tetragonal Hf3Mn2Ni (P4/mmm, No. 123) by DFT (r2SCAN) => 5d orbital population per Hf atom (occupied states) 3.2, barycentre of the filled part of the Hf 5d band referenced to the Fermi energy -2.16 eV, 3d orbital population per Mn atom (occupied states) 6.0, barycentre of the filled part of the Mn 3d band referenced to the Fermi energy -1.10 eV, 3d orbital population per Ni atom (occupied states) 8.8, barycentre of the filled part of the Ni 3d band referenced to the Fermi energy -2.37 eV
Sr2Pd5Zn4 (Fmmm) by DFT (r2SCAN) => E_form -0.61 eV per atom